MnP-type IrSi (Pnma), (001) surface, 12.5 Å film by DFT-PBE (remark: doubtful: it includes the strain energy of another functional's geometry) -> specific surface energy 2.2 J/m^2
IrPtO₄ (P3̄m1, trigonal), substitutional Cl on the O site (next to 3 Pt), under -1.6% of biaxial strain in the (0001) plane, 6.25% Cl by DFT (LDA) (remark: doubtful: it relaxed to a cell whose proportions differ from the given one's by over 8%) -> density of states N(E) averaged over approximately E_F ± 0.4 eV 0.427 states/eV per atom
Sr3CrN3 (P63/m), (0001) surface, 7.9 Å film by DFT-PBE (remark: doubtful) -> workfunction 2.6 eV
HfPtSe₄ (P3̄m1, trigonal), neutral Hf antisite on the Pt site, 24-atom cell, from the pure elements by SevenNet-l3i5 (machine-learned potential) (remark: doubtful: it includes the strain energy of another functional's geometry) -> defect formation energy -2.0 eV
Zn₂STe (R3m, rhombohedral), neutral native S interstitial, 28-atom cell, from the pure elements by MACE-MPA-0 (machine-learned potential) -> defect formation energy 1.2 eV
W₂SSe₃ (C2/m, monoclinic), nanosheet, 1 layer by DFT (LDA) -> energy of cleavage 0.3 J/m^2
YPaO₄(110) surface (I4₁/amd, tetragonal), 3.8 Å film by DFT-PBEsol -> theoretical energy band gap 3.0 eV
RbAuSe (Cmcm, orthorhombic), neutral Rb vacancy, under +1.5% of biaxial strain in the (001) plane, 24-atom cell by DFT-HSE06 -> theoretical max. energy gap near E_F 2.639 eV, theoretical electronic gap between occupied and empty levels 0.000 eV
Fe₃Co₂Ni (Cmmm, orthorhombic), neutral Fe antisite on the Co site, 24-atom cell, from the pure elements by DFT-r2SCAN (remark: doubtful: it includes the strain energy of another functional's geometry) -> defect formation energy 0.2 eV
Co₃Pd₄(100) surface (C2/m, monoclinic), 5.2 Å film by DFT (LDA) -> specific surface energy 2.2 J/m^2
HfPtSe2Te2 (P3m1), neutral Te interstitial, 24-atom cell by r²SCAN+D3(BJ) -> maximum displacement of a host atom from its unrelaxed position 0.341 Å
3R-MoSe2 (R3m) by DFT-HSE06 (remark: doubtful: the step to a band edge, which was taken from another method's bands, may not hold here) -> theoretical smallest direct gap 2.103 eV; vs lab value: MoSe2 (2H, P63/mmc): smallest direct gap = 1.69 eV (single crystal, 77 K, A exciton series limit, E perpendicular to c, exciton absorption series)
GaAl₂PAs₂(100) surface (I4̄m2, tetragonal), 6.0 Å film by HSE06@PBE -> ionization potential (IP) 5.7 eV
YAlO₃ (R3, rhombohedral), substitutional P on the O site (next to 2 Al), 16.7% P by HSE06@PBE -> theoretical max. energy gap near E_F 2.477 eV, theoretical electronic gap between occupied and empty levels 0.810 eV, total spin moment m_s of the cell 1 Bohr magnetons, largest atomic spin magnetic moment 0.266 Bohr magnetons
full-Heusler MnCo₂Si(110) surface, 7.9 Å film by DFT-PBEsol -> mean NN distance 2.349 Å, separation of the film's two opposite outermost atomic planes 6.114 Å, minimum interatomic distance 2.287 Å
InAlSbAs (P3m1, trigonal) by DFT-r2SCAN -> unit-cell parameter a 4.316 Å, length of lattice vector c 21.47 Å
HfTaSi (Amm2) by DFT-PBE -> cell volume per atom 18 A^3/atom
Sn₃S₅Se (R3, rhombohedral) by PET-OMat-S+D3(BJ) (machine-learned potential) (remark: without LO-TO splitting) -> maximum zone-center phonon frequency (no LO-TO splitting) 326 1/cm
SrMg₂As₂ (P3̄m1, trigonal), substitutional In on the Mg site, under -3% of biaxial strain in the (0001) plane (on the ordered crystal's own axes), 25% In by DFT-HSE06 (remark: doubtful: the moment doesn't fit the electron count, so bands are partly filled on this k-mesh) -> theoretical max. energy gap near E_F 0.562 eV, theoretical electronic gap between occupied and empty levels 0.000 eV, total spin moment m_s of the cell 0.870 Bohr magnetons, largest atomic spin magnetic moment 0.170 Bohr magnetons
AlTaO4 (I-4m2), (100) surface, 3.8 Å film by MACE-MPA-0 (machine-learned potential) -> specific surface energy 0.8 J/m^2
Nb₂VSn(010) surface (Ama2, orthorhombic), 7.3 Å film by DFT-PBE -> mean NN distance 2.572 Å, separation of the film's two opposite outermost atomic planes 7.278 Å, minimum interatomic distance 2.397 Å
AlGaMgO₄ (Imma, orthorhombic) by MACE-MPA-0 (machine-learned potential) -> cell volume per atom 10 A^3/atom
B2PN (Cm) by GFN1-xTB (tight binding) -> cell volume per atom 9 A^3/atom
calcite-type CdCO₃, substitutional Ga on the Cd site, 25% Ga by DFT-PBEsol (remark: doubtful) -> total spin moment m_s of the cell 0.440 Bohr magnetons, largest atomic spin magnetic moment 0.163 Bohr magnetons
SnSb₂Te₄ (R3̄m, rhombohedral), nanosheet, 2 layers by r²SCAN+rVV10 -> conduction band minimum below the vacuum level 4.4 eV
InAl₂Sb₃(100) surface (I4̄m2, tetragonal), 4.4 Å film by DFT-HSE06 -> ionization potential (IP) 5.4 eV
PdSeS (Pca21), neutral S vacancy, 24-atom cell, from the pure elements by r²SCAN+rVV10 -> defect formation energy 2.1 eV
ScAl₃C₃ (P6₃/mmc, hexagonal), neutral C vacancy (5-fold site), 42-atom cell by DFT-r2SCAN -> theoretical max. energy gap near E_F 0.803 eV, theoretical electronic gap between occupied and empty levels 0.000 eV
TaCoW₂ (F4̄3m, cubic), neutral Ta vacancy, 32-atom cell, from the pure elements by PET-OMat-S (machine-learned potential) (remark: not the ground state) -> defect formation energy 2.7 eV
LiNbO₂(112̄0) surface (P6₃/mmc, hexagonal), 4.3 Å film by r²SCAN+D3(BJ)-ATM -> ionization potential (IP) 3.0 eV
InGaPSb (R3m), (11-20) surface, 8.4 Å film by optB88-vdW (remark: doubtful: it includes the strain energy of another functional's geometry) -> specific surface energy 0.4 J/m^2
TaMo₃S₅Te₃ (Pm, monoclinic), neutral Ta antisite on the Te site (site 1 of 3), 24-atom cell by DFT (LDA) (remark: doubtful: the average over energy may be far from the value at the Fermi level itself, and can even change the other way) -> density of states N(E) averaged over approximately E_F ± 0.4 eV 0.334 states/eV per atom